Calculated properties

At the r2SCAN level, the iodine interstitial (I_i) in hexagonal TaN (tantalum nitride) (P-6m2, #187) (minimum-energy I_N kick-out configuration, I adjacent to 4 N and 6 Ta, N host atoms displaced from lattice sites, I delivered from HI with release of H2) (remark: not checked against measurements; the small cell strains the interstitial, raising its energy) shows a solution energy E_sol excluding zero-point energy of 16.16 eV and an E_sol (with ZPE) of 16.20 eV.

According to PBEsol on r2SCAN geometries, lanthanum on the molybdenum site (La_Mo) in cubic Mo3Al (Pm-3n, #223) (chemical-potential range limited by precipitation of the pure elements or by vacancies forming spontaneously, without other compounds as competing phases) (remark: not checked against measurements) has a solution energy of La under Mo-rich conditions, relative to bulk La of 3.72 eV and a solution energy of La under Al-rich conditions, relative to bulk La of 3.40 eV.

According to optB86b-vdW on r2SCAN geometries, Mg on Si's site in Ti5Si3 (P63/mcm) (rich limits set by the pure elements or spontaneous vacancies, ignoring other compounds) (remark: not checked against measurements) has a solution energy of Mg under Ti-rich conditions, relative to bulk Mg of 1.45 eV and a solution energy of Mg under Si-rich conditions, relative to bulk Mg of 3.52 eV.

At the DD-PBE0 on r2SCAN geometries level, an extra Pt atom in fluorosilicate glass (SiOF) with 7% F (charge +1, Fermi level at mid-gap, mean over cells' lowest sites) (remark: not checked against measurements; the glass is a bond-switching model) shows a solution energy referenced to the isolated Pt atom of -1.18 eV.

At the r2SCAN on r2SCAN+rVV10 geometries level, one H2O molecule in glassy Na2Si2O5 (lowest-energy solute site in one amorphous cell, centred 1.88 Å from the nearest atom of the solute-free host, minimum solute–host separation r(H–O) = 1.55 Å) (remark: not checked against measurements; a learned potential made the glass; bonds of the glass change; for the intact gas, which may also react with the glass) shows an incorporation energy E_inc (free-gas reference, negative means bound) of -1.14 eV.

At the PBE0-D3(BJ) on r2SCAN+rVV10 geometries level, one N2 molecule in glassy ZrSiO4 (lowest-energy solute site in one amorphous cell, centred 2.71 Å from the nearest atom of the solute-free host, minimum solute–host separation r(N–Zr) = 2.51 Å) (remark: not checked against measurements; a learned potential made the glass; bonds of the glass change) shows an incorporation energy E_inc (free-gas reference, negative means bound) of -0.08 eV.

At the PBEsol on r2SCAN geometries level, an extra Ga atom in amorphous Ti42Si8N50 (relaxed from the largest voids, mean over sites) (remark: not checked against measurements; a learned potential made the glass; the glass settled further at some sites) shows an insertion energy relative to bulk Ga of 0.10 eV.

At the PBEsol on r2SCAN geometries level, a substitutional iron atom (Fe_Re) in hexagonal Re (rhenium) (P63/mmc, #194) (remark: not checked against measurements) shows a heat of solution of Fe from bulk iron of 0.18 eV.

According to r2SCAN on r2SCAN+rVV10 geometries, one triplet O2 molecule in amorphous SiO_x (x = 1.5) in a supercell of composition Si44O66 (guest in the most stable position of one cell, its centre 2.82 Å from the nearest atom of the empty glass, nearest guest–host pair O–O at 2.83 Å) (remark: not checked against measurements; the glass is a bond-switching model; the search can miss sites where the gas takes an electron or reacts) has an incorporation energy E_inc (free-gas reference, negative means bound) of -0.08 eV.

According to r2SCAN, an added Nb atom in a-Zr41Si11N48 (initially placed in the largest voids and relaxed, averaged over sites) (remark: not checked against measurements; a learned potential made the glass; an estimate, as the glass settled further at some sites; the glass settled further at some sites) has an insertion energy relative to bulk Nb of 0.45 eV.

According to r2SCAN on r2SCAN+rVV10 geometries, one triplet O2 molecule in glassy MgAl2O4 (lowest-energy solute site in one amorphous cell, centred 2.6 Å from the nearest atom of the solute-free host, minimum solute–host separation r(O–Mg) = 2.45 Å) (remark: not checked against measurements; a learned potential made the glass; the search can miss sites where the gas takes an electron or reacts) has an incorporation energy E_inc (free-gas reference, negative means bound) of 0.65 eV.

According to r2SCAN, He trapped at a vacancy of N in Ti2N (P42/mnm) (He next to 4 Ti, including the vacancy's formation, He taken from He gas, removed N referred to the pure element) (remark: not checked against measurements) has a solution energy E_sol excluding zero-point energy of 7.24 eV and an E_sol (with ZPE) of 7.32 eV.

At the PBEsol on r2SCAN geometries level, Be on Si's site in TiSi2 (Cmcm) (the lowest of the inequivalent sites, rich limits set by the pure elements or spontaneous vacancies, ignoring other compounds) (remark: not checked against measurements) shows a solution energy of Be under Ti-rich conditions, relative to bulk Be of -0.87 eV and a solution energy of Be under Si-rich conditions, relative to bulk Be of 0.14 eV.

According to RPBE on r2SCAN geometries, germanium on the titanium site (Ge_Ti) in hexagonal Ti2AlN (P63/mmc, #194) (remark: not checked against measurements) has a heat of solution of germanium (references: bulk Ge and bulk Ti) of 3.44 eV.

According to r2SCAN, interstitial Ga in NbC (Fm-3m) (remark: not checked against measurements; it pushes an atom of C off its site) has a heat of solution of Ga from bulk gallium of 7.56 eV.

At the optB86b-vdW on r2SCAN geometries level, Cr on Ta's site in Ta2C (P-3m1) (rich limits set by the pure elements or spontaneous vacancies, ignoring other compounds) (remark: not checked against measurements) shows a solution energy of Cr under Ta-rich conditions, relative to bulk Cr of 1.45 eV and a solution energy of Cr under C-rich conditions, relative to bulk Cr of 0.46 eV.